| Crystal | Symmetry | Theory | Remark | Energy of mixing from YAsO4 and YPO4 in the I41/amd structure [meV/atom] |
|---|---|---|---|---|
| Y2AsPO8 | I-4m2 | PBE | doubtful: it includes the strain energy of another functional's geometry | 5.53 |